First-principles data

According to transition-state theory on ωB97M-V//r2SCAN+rVV10, the reaction [C6H5N]H* + Ru(EtCp)2 → [C6H5N]Ru(EtCp)* + EtCpH (Ru(EtCp)2 = bis(ethylcyclopentadienyl)ruthenium) at a full inhibitor layer of aniline (bound by aniline → C6H6N* + H*; 1.4 per nm²) on dried a-SiO2 substrate with strained Si exposed at the surface and free OH at 1.4 groups/nm² (1.45 nm² periodic slab, gas held at 10 Pa) (remark: not checked against measurements; one patch of a glass that a learned potential made; the slab has a lower form; with estimated vibrations) has a Arrhenius activation energy of the reaction from the adsorbed state (250 °C) of 3.27 eV, a log10 of the rate constant of the reaction from the adsorbed state in s⁻¹ (250 °C) of -20.4, a log10 of the reverse rate constant in s⁻¹ (250 °C) of 2.8, a Arrhenius activation energy of desorption of the gaseous product (250 °C) of 0.82 eV, a log10 of the rate constant of desorption of the gaseous product in s⁻¹ (250 °C) of 12.6 and a log10 of the reaction probability per collision (250 °C) of -29.3.
At the transition-state theory on optB88-vdW//r2SCAN+rVV10 level, the reaction OH* + OctSH → C8H17S* + H2O (OctSH = 1-octanethiol) on amorphous HfO2 with 6.7×10¹⁴ OH/cm² (2.39 nm² periodic slab, gas held at 10 Pa) (remark: r2SCAN+rVV10 missed its lab check on sticking probabilities; a lower path may exist; one patch of a glass that a learned potential made) shows a Arrhenius activation energy of the reaction from the adsorbed state (250 °C) of 0.55 eV, a log10 of the rate constant of the reaction from the adsorbed state in s⁻¹ (250 °C) of 6.9, a log10 of the reverse rate constant in s⁻¹ (250 °C) of 12.0 and a log10 of the reaction probability per collision (250 °C) of -0.9.